Relaxed structures from a DFT study of interstitial Cu at the Sb core of the 30° Shockley partial in GaSb (F-43m)

They can include metastable forms and reference structures, such as a clean host or a free molecule. Learned potentials proposed many of the starting structures, and made any amorphous part.

The defect in the dipole's cell (CuGa288Sb288, charge +3), relaxed in r2SCAN:
577
Lattice="23.1983 -21.2788 1.0439 21.9976 21.2788 -0.9209 0 0 17.3492" pbc="T T T"
Sb 13.522 10.182 -0.393
Ga 16.045 11.055 -0.255
Ga 31.082 11.088 -0.319
Sb 18.606 6.639 -0.205
Sb 26.136 6.626 -0.169
Ga 21.116 7.512 -0.169
Ga 28.629 7.512 -0.226
Sb 21.091 10.171 -0.184
Sb 28.601 10.168 -0.23
Ga 23.597 11.051 -0.177
Sb 16.071 13.721 -0.226
Ga 18.592 14.596 -0.152
Ga 26.106 14.602 -0.171
Ga 18.668 3.981 -0.131
Ga 26.206 3.972 -0.11
Sb 23.605 13.711 -0.138
Sb 18.658 17.256 -0.059
Sb 26.152 17.26 -0.083
Ga 16.353 0.444 0.033
Ga 23.834 0.432 0.048
Ga 21.179 18.154 -0.03
Sb 13.881 -0.462 0.119
Ga 14.012 -3.114 0.287
Ga 29.066 -3.103 0.263
Sb 31.695 -7.509 0.431
Sb 34.225 -3.881 0.43
Ga 11.584 -6.693 0.471
Ga 34.21 -6.57 0.534
Sb 11.555 -4.054 0.5
Sb 9.084 -7.553 0.638
Ga 6.651 -3.112 0.774
Ga 36.768 -3.042 0.921
Sb 6.779 -0.439 0.946
Ga 4.302 0.456 1.027
Sb 44.575 -0.458 1.196
Ga 42.105 0.45 1.257
Sb 4.584 3.11 1.305
Sb 36.932 -0.395 1.413
Ga 7.14 3.97 1.379
Sb 7.195 6.638 1.481
Ga 37.317 4.057 1.615
Sb 37.36 6.696 1.66
Ga 9.73 7.49 1.686
Sb 12.349 3.036 1.835
Sb 34.834 3.216 1.82
Ga 32.363 7.574 1.795
Sb 32.344 10.216 1.824
Ga 12.259 11.094 1.75
Ga 14.854 3.969 1.946
Sb 14.811 6.633 1.858
Sb 29.891 6.638 1.934
Sb 17.313 10.178 1.926
Ga 27.342 11.038 1.947
Ga 29.95 3.98 1.999
Sb 22.375 6.624 2.008
Ga 17.328 7.515 1.95
Ga 24.876 7.502 2
Sb 24.845 10.157 1.989
Ga 19.828 11.054 1.981
Sb 19.845 13.715 2.02
Sb 27.334 13.689 1.985
Ga 22.356 14.599 2.039
Sb 32.521 -0.442 2.122
Sb 19.94 3.093 2.058
Sb 27.466 3.086 2.06
Ga 22.444 3.969 2.072
Sb 22.413 17.258 2.132
Ga 24.921 18.159 2.108
Sb 25.132 -0.457 2.204
Sb 17.575 -0.441 2.248
Ga 20.071 0.441 2.22
Ga 27.624 0.43 2.163
Ga 22.766 -17.264 2.347
Sb 10.276 -0.671 2.266
Ga 12.643 0.418 2.297
Sb 20.261 -18.163 2.38
Sb 22.839 -14.609 2.432
Ga 25.351 -13.726 2.446
Ga 22.835 -6.641 2.438
Sb 22.772 -3.986 2.364
Ga 17.74 -3.093 2.382
Ga 25.276 -3.11 2.371
Ga 17.853 -13.701 2.491
Sb 17.858 -11.052 2.518
Sb 25.375 -11.067 2.475
Ga 20.357 -10.172 2.472
Ga 27.892 -10.195 2.523
Sb 20.333 -7.518 2.451
Sb 27.882 -7.533 2.492
Ga 15.309 -6.643 2.523
Sb 15.255 -3.989 2.464
Sb 30.354 -3.986 2.472
Ga 32.86 -3.061 2.53
Ga 12.843 -10.18 2.639
Ga 30.396 -6.649 2.575
Sb 32.948 -11.104 2.682
Sb 12.817 -7.531 2.655
Sb 35.478 -7.502 2.736
Ga 10.335 -3.232 2.736
Ga 34.804 0.703 2.662
Ga 7.825 -6.708 2.83
Sb 7.845 -4.071 2.911
Ga 38.008 -6.655 2.975
Sb 38.063 -3.991 3.066
Ga 40.609 -3.128 3.16
Sb 3.079 -0.451 3.203
Ga 8.08 0.458 3.155
Ga 0.597 0.455 3.278
Sb 40.877 -0.472 3.407
Ga 38.41 0.391 3.517
Sb 8.419 3.083 3.565
Sb 38.538 3.083 3.731
Ga 36.111 7.577 3.836
Ga 10.993 3.883 3.928
Sb 10.998 6.576 3.893
Sb 13.52 10.182 3.946
Ga 33.628 4.171 3.977
Sb 33.594 6.781 3.978
Ga 13.516 7.5 4.002
Ga 31.094 11.059 4.019
Sb 18.6 6.631 4.134
Ga 28.636 7.516 4.108
Sb 28.601 10.167 4.107
Ga 16.04 11.06 4.083
Sb 16.061 13.73 4.115
Sb 16.152 3.087 4.153
Sb 23.715 3.085 4.248
Sb 31.211 3.09 4.152
Ga 18.663 3.974 4.209
Ga 26.207 3.966 4.224
Sb 26.143 6.622 4.165
Ga 21.111 7.508 4.169
Sb 21.088 10.166 4.152
Ga 23.595 11.048 4.16
Sb 23.604 13.707 4.199
Ga 18.584 14.598 4.191
Ga 26.107 14.594 4.169
Ga 31.277 0.404 4.302
Sb 18.642 17.259 4.291
Sb 26.153 17.254 4.257
Ga 21.162 18.155 4.311
Sb 28.81 -0.462 4.381
Sb 21.379 -0.448 4.375
Ga 16.306 0.439 4.421
Ga 23.87 0.432 4.361
Sb 24.005 -18.16 4.509
Ga 26.532 -17.268 4.522
Sb 19.014 -3.984 4.546
Ga 21.507 -3.101 4.52
Sb 13.813 -0.469 4.535
Ga 19.019 -17.268 4.563
Sb 19.088 -14.611 4.643
Sb 26.606 -14.609 4.616
Ga 21.589 -13.722 4.606
Sb 21.606 -11.065 4.637
Ga 24.113 -10.185 4.639
Sb 24.095 -7.528 4.615
Ga 26.606 -6.657 4.646
Ga 19.076 -6.637 4.617
Sb 26.547 -4 4.561
Ga 14.011 -3.119 4.646
Ga 29.052 -3.108 4.605
Ga 29.132 -13.736 4.683
Sb 29.163 -11.068 4.705
Ga 16.606 -10.172 4.693
Sb 16.581 -7.523 4.676
Sb 14.115 -11.065 4.779
Ga 31.688 -10.188 4.825
Sb 31.7 -7.507 4.767
Sb 34.244 -3.883 4.764
Ga 11.569 -6.681 4.859
Ga 34.218 -6.571 4.868
Sb 11.548 -4.033 4.916
Sb 9.08 -7.574 4.982
Ga 6.661 -3.142 5.117
Ga 36.81 -3.083 5.238
Ga 34.885 0.699 5.176
Sb 6.836 -0.473 5.294
Ga 4.362 0.457 5.375
Sb 44.518 -0.455 5.548
Ga 42.036 0.451 5.633
Sb 4.59 3.115 5.644
Sb 37.169 -0.463 5.697
Ga 7.135 3.991 5.718
Sb 7.192 6.653 5.82
Ga 37.339 4.064 5.902
Sb 37.367 6.7 5.983
Ga 9.728 7.497 6.025
Sb 34.872 3.199 6.074
Ga 12.257 11.096 6.089
Sb 12.32 3.021 6.184
Sb 14.8 6.618 6.199
Ga 32.356 7.575 6.18
Sb 32.345 10.212 6.185
Ga 14.845 3.947 6.287
Ga 29.942 3.981 6.3
Sb 22.38 6.626 6.343
Sb 29.884 6.637 6.274
Ga 17.32 7.505 6.288
Ga 24.881 7.502 6.333
Sb 17.309 10.169 6.26
Sb 24.845 10.156 6.325
Ga 19.825 11.045 6.318
Ga 27.342 11.034 6.286
Sb 27.331 13.685 6.328
Sb 32.739 -0.384 6.406
Sb 19.953 3.094 6.392
Sb 27.46 3.083 6.399
Ga 22.452 3.971 6.408
Sb 19.844 13.706 6.354
Ga 22.353 14.593 6.374
Ga 24.913 18.155 6.44
Sb 17.657 -0.453 6.549
Ga 20.133 0.444 6.532
Ga 27.578 0.428 6.54
Sb 22.408 17.252 6.462
Sb 25.101 -0.462 6.558
Sb 20.248 -18.162 6.722
Ga 22.758 -17.263 6.686
Sb 22.769 -3.989 6.701
Ga 17.767 -3.106 6.714
Ga 25.271 -3.114 6.709
Ga 12.566 0.409 6.745
Sb 22.834 -14.607 6.771
Ga 17.859 -13.7 6.821
Ga 25.347 -13.721 6.783
Sb 25.376 -11.062 6.811
Ga 20.358 -10.172 6.808
Sb 20.332 -7.52 6.788
Sb 27.891 -7.523 6.829
Ga 22.834 -6.643 6.776
Sb 15.287 -4.011 6.794
Sb 30.377 -3.963 6.803
Sb 17.86 -11.052 6.853
Ga 27.895 -10.187 6.863
Ga 15.33 -6.663 6.855
Ga 30.409 -6.632 6.909
Ga 32.889 -3.023 6.851
Sb 32.947 -11.1 7.021
Ga 12.86 -10.238 6.966
Sb 12.856 -7.604 6.967
Sb 35.473 -7.5 7.078
Ga 7.825 -6.721 7.171
Ga 10.316 -3.259 7.156
Ga 38 -6.652 7.326
Sb 7.824 -4.082 7.273
Sb 38.043 -3.985 7.432
Ga 40.583 -3.113 7.508
Sb 3.067 -0.452 7.508
Ga 7.938 0.471 7.536
Ga 0.602 0.461 7.581
Sb 10.298 -0.671 7.776
Sb 40.759 -0.448 7.792
Ga 38.27 0.485 7.945
Sb 8.397 3.087 7.904
Sb 38.504 3.147 8.079
Sb 10.99 6.579 8.233
Ga 36.117 7.547 8.176
Ga 10.984 3.889 8.276
Ga 33.64 4.008 8.293
Sb 33.628 6.664 8.305
Ga 13.512 7.499 8.34
Sb 13.519 10.18 8.282
Ga 28.629 7.504 8.449
Sb 28.598 10.157 8.446
Ga 16.042 11.052 8.419
Ga 31.08 11.069 8.36
Sb 16.068 13.719 8.448
Sb 16.176 3.089 8.486
Sb 31.175 3.114 8.481
Ga 18.678 3.984 8.541
Sb 18.609 6.639 8.469
Sb 26.135 6.623 8.505
Ga 21.118 7.512 8.505
Sb 21.089 10.169 8.491
Ga 23.595 11.047 8.498
Sb 23.597 13.705 8.538
Ga 18.588 14.594 8.522
Ga 26.097 14.591 8.508
Ga 31.399 0.468 8.551
Sb 23.717 3.084 8.587
Ga 26.208 3.97 8.563
Sb 26.127 17.247 8.597
Sb 18.651 17.255 8.614
Ga 21.168 18.153 8.642
Sb 21.371 -0.451 8.725
Sb 28.907 -0.453 8.682
Ga 16.462 0.45 8.717
Ga 23.853 0.431 8.713
Sb 24.006 -18.157 8.843
Sb 14.017 -0.484 8.806
Ga 19.012 -17.263 8.906
Ga 26.529 -17.262 8.858
Ga 21.584 -13.719 8.946
Sb 19.02 -3.991 8.889
Sb 26.555 -3.99 8.896
Ga 21.511 -3.103 8.86
Ga 29.065 -3.104 8.937
Sb 19.081 -14.605 8.984
Sb 26.604 -14.605 8.951
Ga 29.131 -13.737 9.027
Sb 21.606 -11.062 8.975
Sb 29.162 -11.069 9.046
Ga 16.604 -10.187 9.032
Ga 24.114 -10.182 8.977
Sb 16.583 -7.537 9.019
Sb 24.099 -7.524 8.952
Ga 19.077 -6.644 8.958
Ga 26.611 -6.65 8.982
Ga 14.045 -3.147 8.97
Sb 14.114 -11.089 9.127
Sb 31.694 -7.506 9.107
Sb 34.225 -3.878 9.105
Ga 31.685 -10.186 9.164
Ga 11.616 -6.824 9.168
Ga 34.209 -6.568 9.209
Sb 11.633 -4.211 9.2
Sb 9.085 -7.577 9.32
Ga 6.616 -3.126 9.458
Ga 36.769 -3.04 9.595
Sb 6.645 -0.451 9.636
Ga 4.207 0.482 9.732
Sb 44.558 -0.458 9.859
Ga 42.092 0.452 9.925
Sb 4.57 3.122 9.988
Sb 36.934 -0.393 10.086
Ga 7.135 3.975 10.073
Sb 7.188 6.641 10.165
Ga 37.317 4.056 10.292
Sb 37.36 6.694 10.34
Ga 9.723 7.495 10.368
Ga 12.257 11.095 10.425
Sb 12.37 3.04 10.501
Sb 34.833 3.216 10.496
Sb 14.817 6.636 10.531
Ga 32.363 7.563 10.471
Sb 32.348 10.202 10.502
Ga 14.875 3.973 10.619
Sb 29.89 6.633 10.61
Ga 17.332 7.518 10.624
Sb 17.314 10.179 10.6
Ga 27.346 11.042 10.621
Sb 10.363 -0.676 10.73
Sb 19.955 3.096 10.731
Sb 27.465 3.084 10.736
Ga 22.454 3.975 10.745
Ga 29.949 3.976 10.675
Sb 22.382 6.629 10.682
Ga 24.882 7.506 10.674
Sb 24.849 10.161 10.663
Ga 19.828 11.054 10.656
Sb 19.84 13.714 10.695
Sb 27.341 13.694 10.66
Ga 22.349 14.597 10.714
Sb 32.519 -0.44 10.799
Ga 27.623 0.429 10.84
Sb 22.396 17.254 10.807
Ga 24.898 18.155 10.782
Sb 17.671 -0.45 10.911
Sb 25.131 -0.457 10.882
Ga 12.75 0.429 10.932
Ga 20.141 0.447 10.889
Ga 22.759 -17.26 11.021
Sb 22.775 -3.986 11.041
Ga 25.278 -3.11 11.047
Sb 20.254 -18.162 11.055
Sb 22.834 -14.606 11.107
Ga 25.346 -13.723 11.121
Ga 20.358 -10.173 11.148
Sb 20.335 -7.52 11.129
Ga 22.837 -6.641 11.114
Sb 15.294 -4.013 11.139
Sb 30.352 -3.984 11.148
Ga 17.772 -3.104 11.055
Ga 17.853 -13.704 11.167
Sb 17.859 -11.054 11.196
Sb 25.372 -11.064 11.15
Ga 27.889 -10.192 11.202
Sb 27.88 -7.53 11.169
Ga 15.333 -6.665 11.195
Ga 32.86 -3.06 11.205
Ga 12.864 -10.246 11.318
Sb 12.864 -7.613 11.336
Ga 30.395 -6.647 11.251
Ga 10.364 -3.272 11.324
Ga 34.805 0.702 11.338
Sb 32.945 -11.101 11.359
Sb 35.477 -7.501 11.41
Ga 7.834 -6.697 11.505
Ga 38.007 -6.655 11.65
Sb 7.851 -4.054 11.582
Sb 38.061 -3.99 11.741
Ga 8.072 0.428 11.73
Ga 40.607 -3.127 11.835
Sb 3.005 -0.454 11.884
Ga 0.541 0.461 11.955
Sb 40.877 -0.471 12.083
Ga 38.41 0.392 12.193
Sb 8.45 3.051 12.226
Sb 38.536 3.084 12.409
Ga 36.114 7.568 12.523
Ga 11.021 3.878 12.607
Sb 11.003 6.571 12.563
Sb 13.521 10.183 12.619
Ga 33.628 4.168 12.655
Sb 33.595 6.778 12.656
Ga 13.519 7.502 12.674
Ga 31.095 11.062 12.691
Sb 16.174 3.098 12.824
Sb 31.21 3.089 12.829
Sb 18.61 6.64 12.807
Sb 26.144 6.624 12.841
Ga 21.119 7.515 12.843
Ga 28.637 7.517 12.783
Sb 21.092 10.172 12.827
Sb 28.604 10.169 12.781
Ga 16.041 11.062 12.758
Ga 23.598 11.052 12.834
Sb 16.06 13.731 12.79
Ga 26.107 14.599 12.84
Sb 23.716 3.087 12.925
Ga 18.679 3.985 12.88
Ga 26.207 3.968 12.901
Sb 23.605 13.71 12.872
Ga 18.583 14.598 12.867
Sb 26.151 17.257 12.922
Ga 23.877 0.434 13.046
Ga 31.276 0.404 12.98
Ga 16.402 0.453 13.045
Sb 18.639 17.259 12.968
Ga 21.158 18.155 12.99
Sb 13.943 -0.459 13.14
Sb 28.807 -0.461 13.06
Sb 21.389 -0.446 13.069
Sb 23.993 -18.157 13.185
Ga 19.017 -17.267 13.24
Ga 26.519 -17.26 13.203
Sb 19.022 -3.984 13.232
Sb 26.545 -3.998 13.239
Ga 21.514 -3.099 13.2
Sb 19.086 -14.61 13.322
Sb 26.599 -14.603 13.293
Ga 21.587 -13.72 13.284
Sb 21.604 -11.063 13.315
Ga 24.111 -10.184 13.316
Sb 24.093 -7.527 13.293
Ga 26.604 -6.655 13.323
Ga 19.08 -6.638 13.298
Ga 14.031 -3.117 13.293
Ga 29.052 -3.107 13.282
Ga 29.129 -13.737 13.367
Sb 29.162 -11.068 13.383
Ga 16.61 -10.174 13.373
Sb 16.587 -7.525 13.363
Sb 31.699 -7.507 13.442
Sb 34.244 -3.883 13.439
Sb 14.122 -11.075 13.477
Ga 31.686 -10.187 13.503
Ga 11.594 -6.713 13.489
Ga 34.217 -6.571 13.543
Sb 11.578 -4.071 13.522
Sb 9.092 -7.57 13.65
Ga 6.65 -3.114 13.781
Ga 36.81 -3.083 13.914
Sb 6.785 -0.442 13.921
Ga 34.887 0.698 13.852
Ga 4.311 0.464 14.022
Sb 44.503 -0.455 14.237
Ga 42.025 0.45 14.317
Sb 4.588 3.114 14.313
Sb 37.171 -0.464 14.375
Ga 7.152 3.954 14.387
Sb 7.199 6.628 14.489
Ga 37.34 4.064 14.584
Sb 10.241 -0.611 14.703
Sb 37.368 6.701 14.671
Ga 9.732 7.488 14.698
Sb 12.365 3.028 14.845
Sb 34.872 3.198 14.751
Ga 12.257 11.094 14.763
Sb 14.814 6.635 14.868
Sb 29.885 6.641 14.949
Ga 32.357 7.581 14.855
Sb 17.315 10.178 14.935
Sb 32.345 10.22 14.859
Ga 14.864 3.971 14.958
Ga 29.942 3.984 14.976
Sb 22.382 6.629 15.018
Ga 17.33 7.517 14.96
Ga 24.883 7.507 15.008
Sb 24.849 10.163 14.999
Ga 27.347 11.045 14.959
Ga 19.83 11.051 14.992
Sb 19.848 13.711 15.029
Sb 27.342 13.699 14.996
Ga 22.357 14.597 15.048
Sb 32.74 -0.385 15.081
Sb 19.951 3.097 15.07
Sb 27.46 3.085 15.076
Ga 22.451 3.974 15.084
Sb 22.416 17.255 15.137
Ga 24.922 18.158 15.111
Sb 25.098 -0.459 15.246
Sb 17.635 -0.443 15.24
Ga 20.118 0.446 15.22
Ga 27.576 0.43 15.22
Ga 12.606 0.392 15.274
Sb 20.245 -18.163 15.399
Ga 22.754 -17.263 15.365
Sb 22.832 -14.607 15.448
Sb 22.768 -3.986 15.384
Ga 17.757 -3.096 15.389
Ga 25.27 -3.111 15.389
Ga 17.859 -13.698 15.501
Ga 25.345 -13.72 15.462
Sb 25.376 -11.061 15.488
Sb 17.859 -11.049 15.536
Ga 20.358 -10.17 15.488
Ga 27.894 -10.186 15.539
Sb 20.33 -7.517 15.472
Sb 27.891 -7.522 15.504
Ga 15.322 -6.647 15.531
Ga 22.832 -6.641 15.456
Sb 15.274 -3.993 15.47
Sb 30.377 -3.962 15.479
Ga 32.889 -3.024 15.527
Ga 12.854 -10.208 15.649
Ga 30.409 -6.632 15.585
Sb 32.948 -11.106 15.694
Sb 12.842 -7.567 15.651
Ga 10.316 -3.12 15.694
Sb 35.472 -7.502 15.752
Ga 7.835 -6.692 15.834
Sb 7.849 -4.047 15.921
Ga 38 -6.653 16.001
Sb 38.043 -3.986 16.108
Ga 8.105 0.445 16.13
Ga 40.584 -3.115 16.187
Sb 3.078 -0.452 16.183
Ga 0.609 0.458 16.264
Sb 40.759 -0.45 16.477
Ga 38.271 0.482 16.625
Sb 8.433 3.069 16.572
Sb 38.506 3.144 16.757
Ga 11.006 3.881 16.936
Sb 11.003 6.573 16.902
Ga 36.112 7.568 16.856
Ga 33.641 4.013 16.968
Sb 33.627 6.67 16.981
Ga 13.518 7.503 17.011
Cu 9.941 -0.89 17.164
Ga 31.401 0.471 17.226
Sb 16.162 3.094 17.162
Sb 31.177 3.117 17.155
Sb 23.713 3.086 17.265
Sb 28.91 -0.451 17.358
Sb 21.345 -0.447 17.416
Sb 24.011 -18.159 17.516
Ga 26.536 -17.266 17.532
Ga 21.498 -3.1 17.539
Ga 19.013 -17.264 17.584
Sb 26.608 -14.608 17.625
Ga 21.586 -13.72 17.623
Sb 24.1 -7.524 17.628
Ga 19.066 -6.635 17.637
Sb 19.003 -3.98 17.57
Sb 26.556 -3.99 17.572
Sb 19.083 -14.606 17.661
Ga 29.138 -13.745 17.693
Sb 21.608 -11.062 17.652
Sb 29.165 -11.075 17.716
Ga 16.598 -10.174 17.71
Ga 24.115 -10.182 17.653
Sb 16.569 -7.521 17.7
Ga 26.612 -6.649 17.657
Sb 14.103 -11.063 17.811
Ga 31.687 -10.19 17.837
